Calculated properties

Task: estimate the ωB97M-V//ωB97X-D3(BJ) result for the gas-phase protolysis Rh(EtCp)(chd) + HCl → Rh(chd)Cl + EtCpH (EtCpH: 1-ethylcyclopentadiene, chd: 1,3-cyclohexadiene).
Answer: Eckart tunnelling factor κ at 100 °C for the highest TS 1, Eckart tunnelling factor κ at 200 °C for the highest TS 1, Eckart tunnelling factor κ at 300 °C for the highest TS 1 and Eckart tunnelling factor κ at 400 °C for the highest TS 1

Q: What does r2SCAN give for an O atom (bonded to 2 In and 1 Zn; 2.89 Å from the defect) at interstitial H (charge -1; as a hydroxyl; nearest metals Ga at 2.3 Å, In at 2.7 Å, In at 2.8 Å, In at 3.1 Å and Ga at 3.2 Å) in amorphous In-Ga-Zn-O (In:Ga:Zn = 2:3:1) (remark: such values missed their lab check; a learned potential made the glass; it may ionize in a larger cell; metals trap two of the electrons, and in HSE06 such forms are almost never as stable as charge +1)?
A: The oxygen-17 quadrupolar coupling C_Q is 3.50 MHz and the electric-field-gradient (EFG) asymmetry η is 0.32.

Q: What does HSE06 give for near-interface C dangling bond (C_3 back-bonds) at SiO2/diamond(111) (0.9 Å into the diamond from interface 1) (remark: one site in one model; this method failed its lab check on Si and SiC)?
A: The effective U for charge state 0 is 3.24 eV.

Task: estimate the r2SCAN+rVV10 result for SiH2(NEt2)2 adsorbed on a free monolayer of h-BN (coverage 0.74 per nm², intact) (remark: not checked against measurements).
Answer: binding energy to the surface (negative if bound) -0.62 eV

Q: What does HSE06 on r2SCAN geometries give for an O atom (bonded to 1 In, 1 Ga and 1 Zn; to 2 In, 1 Ga and 1 Zn without the defect; 3.21 Å from the defect) at an O vacancy (charge +2; the missing O was bonded to 1 In and 1 Ga; nearest metals In at 2.3 Å, Zn at 2.9 Å, Ga at 3.1 Å, In at 3.2 Å and In at 3.3 Å) in amorphous InGaZnO4 (cooled at 3 K/ps) (remark: such values missed their lab check; a learned potential made the glass; includes a lasting rearrangement of the glass; the sign means little, as η is near 1)?
A: The oxygen-17 quadrupolar coupling C_Q is -4.01 MHz.

Task: estimate the LAK on r2SCAN geometries result for a Ga atom (bonded to 4 O; 2.73 Å from the defect) at interstitial H (charge -1; as a hydroxyl; nearest metals Ga at 2.4 Å, Zn at 2.5 Å, Zn at 2.5 Å, Ga at 2.6 Å and Ga at 2.7 Å) in amorphous ternary oxide containing gallium and zinc in a mole ratio of 5 to 1 (remark: such values missed their lab check; a learned potential made the glass; metals trap two of the electrons; includes a lasting rearrangement of the glass).
Answer: ⁷¹Ga quadrupole coupling constant (C_Q) 14.3 MHz

Task: estimate the HSE06 result for the vacancy-phosphorus pair (V_{Hf}–P_{Si}) in hafnon (hafnium(IV) silicate) (charge 0, spin 1/2, about C1 symmetry, nucleus: P with 4 O at 1.50 to 1.56 Å, part of the defect, 4.4 Å from the atom with the most spin) (remark: this charge is never the stable one).
Answer: net spin within the atom's Voronoi cell 0.000 electrons

Task: estimate the HSE06 result for a Ge vacancy near the interface of HfO2/SiO2 on Si0.75Ge0.25(001) strained to Si (7.3 Å into the Si0.75Ge0.25 from interface 4, the lower (001) face of Si0.75Ge0.25 against SiO2, at a site bonded to 1 Ge + 3 Si) (remark: one site in one model; the defect moves or rebonds away from this site).
Answer: total spin magnetisation in charge state 0 0.00 μ_B and R_min(Si-Si) across the vacancy (charge 0) 2.41 Å

Task: estimate the r2SCAN-D4//ωB97X-D3(BJ) result for Ta(CH3)2Cl2I + HI → Ta(CH3)Cl2I2 + CH4 (gas-phase protonolysis) (remark: the same calculation in ωB97M-V missed its lab check on transition metals' reaction enthalpies).
Answer: ΔH of reaction at 298 K -129.7 kJ/mol

Task: estimate the HSE06 result for Ga on Hf's site near the interface of amorphous HfO2 on amorphous In3GaZn2O8 (0.1 Å into the amorphous In3GaZn2O8 from interface 1, at a site bonded to 6 O) (remark: one site in one model; involves a charge at which the stack's own anions bond to each other; this method missed its lab check).
Answer: effective U for charge state 0 -0.74 eV

Q: What does LAK on r2SCAN geometries give for an O atom (bonded to 2 Ga and 1 Zn; 3.41 Å from the defect) at an O vacancy with one H 3.9 Å away (charge -1; as H on metal; the missing O was bonded to 2 Ga and 1 Zn; the metals nearest to the vacant site are Zn at 1.2 Å, Ga at 1.8 Å, Ga at 2.2 Å, Zn at 3.1 Å and Zn at 3.6 Å) in amorphous In-Ga-Zn oxide (In:Ga:Zn = 1:3:2) (remark: such values missed their lab check; a learned potential made the glass; metals trap two of the electrons, and in HSE06 such forms are almost never as stable as charge +1; includes a lasting rearrangement of the glass)?
A: The oxygen-17 quadrupolar coupling C_Q is 4.62 MHz.

Q: What does r2SCAN+rVV10 give for the band of the bend of NH bonded to three Al (the higher in wavenumber of 2 such; one mode per cell) at the reacting site after the step O-H* + HfCl4 → O-HfCl3* + HCl on AlN(10-10), with one OH on each top Al and one H on each top N (0.9 nm² cell) (remark: not checked against measurements; the product may have lower forms)?
A: The IR intensity per cell with the field normal to the surface is 0.0 km/mol.

Task: estimate the HSE06 result for the silicon-boron pair (Si_{N}–B_{Si}) in beta-trisilicon tetranitride (charge +1, spin 1/2, on the N site with 3 Si at a mean 1.73 Å, about C1 symmetry, nucleus: Si with 3 N at 1.71 to 1.72 Å and 1 Si at 2.21 Å, 2.21 Å from the atom with the most spin).
Answer: net spin within the atom's Voronoi cell 0.030 electrons, local s-channel spin population (PAW-sphere projection) 0.003 electrons, integrated p spin density inside the atomic PAW sphere 0.010 electrons and d-orbital spin population in the atom's PAW sphere 0.003 electrons

Q: What does r2SCAN give for GaAlAs2 (P-4m2) with O on 1.56% of the As sites (3.4×10²⁰ cm⁻³) (ordered alloy, periodic array of neutral dopants, at the undoped r2SCAN lattice, site symmetry mm2, no spin-orbit coupling) (remark: not checked against measurements; another form is close in energy, and other methods may prefer it; other states lie between the host-like edges)?
A: The calculated energy gap between the highest occupied and lowest unoccupied bands of the doped cell on the k-point mesh is 0.078 eV.

Task: estimate the HSE06 result for a carbon interstitial defect (C_{i}) in InAlP2 (P-4m2, No. 115) (chemical potentials referenced to the elemental phases) (remark: a lower state may be missing; not checked against measurements).
Answer: formation energy with the Fermi level at midgap 4.45 eV, q minimizing the formation energy E_f(q) at EF = Eg/2 above the VBM 1 e, E_f(q = +2, EF = E_VBM) 3.20 eV, E_f(q = +1, EF = E_VBM) 3.32 eV, E_f(q = 0, EF = E_VBM) 4.47 eV and E_f(q = -1, EF = E_VBM) 5.88 eV

Q: What does PBEsol on HSE06 geometries give for the chromium-indium pair (Cr_{i}–In_{Si}) in diamond cubic elemental silicon (Fd-3m, No. 227) (charge 0, spin 5/2, about C3v symmetry, nucleus: Si with 4 Si at 2.35 to 2.36 Å, 4.52 Å from the atom with the most spin, mean of 3 alike) (remark: the isotropic part lacks core polarization)?
A: The isotropic ²⁹Si hyperfine parameter A_iso is -4.57 MHz and the ²⁹Si anisotropic hyperfine parameter b (with A∥ = a + 2b) is -0.13 MHz.

Q: What does HSE06 on r2SCAN geometries give for a Ga atom (bonded to 4 O at 1.83 to 1.87 Å) (the higher in coupling of 2 such) in amorphous ternary oxide containing gallium and zinc in a mole ratio of 2 to 1 (undefected host, quenched structure no. 3) (remark: such values missed their lab check; a learned potential made the glass)?
A: The ⁷¹Ga quadrupole coupling constant (C_Q) is -10.7 MHz.

Q: What does HSE06 on r2SCAN geometries give for an O atom (bonded to 4 In; 3.52 Å from the defect) at interstitial H (charge -1; as a hydroxyl; nearest metals In at 2.5 Å, In at 2.6 Å, In at 2.8 Å, In at 2.9 Å and In at 3.0 Å) in amorphous form of In2O3 (remark: such values missed their lab check; a learned potential made the glass; it may ionize in a larger cell; metals trap two of the electrons, and in HSE06 such forms are almost never as stable as charge +1; includes a lasting rearrangement of the glass)?
A: The oxygen-17 quadrupolar coupling C_Q is -2.54 MHz.

Q: What does r2SCAN give for a Zn atom (bonded to 4 O; 3.32 Å from the defect) at an O vacancy (charge +2; the missing O was bonded to 4 Zn; nearest metals Zn at 2.2 Å, Zn at 2.2 Å, Zn at 2.3 Å, Zn at 2.6 Å and In at 2.9 Å) in amorphous ternary oxide containing indium and zinc in a mole ratio of 1 to 5 (remark: such values missed their lab check; a learned potential made the glass)?
A: The ⁶⁷Zn quadrupole coupling constant (C_Q) is 27.8 MHz and the electric-field-gradient (EFG) asymmetry η is 0.77.

Task: estimate the PBEsol on HSE06 geometries result for a tin-vacancy complex (V_{C}–Sn_{C}) in carbon (C) (Fd-3m, No. 227) (charge +1, spin 1/2, about C2h symmetry, nucleus: C with 3 C at 1.51 to 1.52 Å and 1 Sn at 2.10 Å, 2.85 Å from the atom with the most spin, mean of 4 alike) (remark: not a gapped ground state in this method).
Answer: ¹³C Fermi contact term a 18.8 MHz, anisotropic ¹³C HFC A_aniso (A∥ = A_iso + 2A_aniso) 8.98 MHz and net spin within the atom's Voronoi cell 0.075 electrons

Q: What does optB88-vdW//rev-vdW-DF2 give for the reaction Ru(CH2CHCHCH2)(PhEt)* → Ru(cyclo[C(CH2CH2)CHCHCHCHCH])(CH2CHCHCH2)* + H* on Ru(10-15) precovered with 5.9 NH per nm² (1.69 nm² cell, PhEt: ethylbenzene) (remark: the same calculation in rev-vdW-DF2 missed its lab check on clean surfaces' barriers; the barrier may be far too high, as the path may not begin at the reactant's lowest pose; the layer rearranges into a higher form than its reference, and a lower one may exist; the search may have missed a lower arrangement of the layer; it binds differently on the clean surface)?
A: The coverage-induced shift of the transition-state energy from its clean-surface value, both relative to the gas phase is 1.72 eV.

Q: What does rev-vdW-DF2 give for the elementary step CH3CH2I* → C2H5* + I* on Mo(110) precovered with 2.3 cyclopentadienyl groups per nm² (1.75 nm² surface supercell) (remark: this method missed its lab check on clean surfaces' barriers; any barrier to entering the layer is left out)?
A: The ETS relative to the gas-phase reactant is -1.05 eV.

Task: estimate the binary-encounter-Bethe (BEB) theory on Hartree-Fock orbitals with an ωB97M-V threshold result for gaseous Se(SiH3)Cl (name: chloro(silyl)selenium) (remark: this method missed its lab check).
Answer: total electron-impact ionization cross section at the peak 11.5 Å²

Task: estimate the DD-r2SCAN result for the tungsten-strontium pair (W_{Hf}–Sr_{Hf}) in monoclinic hafnium(IV) oxide (P2_1/c, No. 14) (charge-state-specific ground-state geometry) (remark: the supercell may bias an open shell's anisotropy; not checked against measurements).
Answer: lowest principal value of the defect elastic dipole, q = -1, Fermi energy at the valence-band maximum (expansion positive) 5.9 eV, intermediate principal value of the elastic dipole tensor (positive = expansive) for charge state -1, Fermi level at the VBM 11.3 eV and elastic dipole tensor, max. principal value (q = -1, EF at VBM, > 0 for expansion) 17.2 eV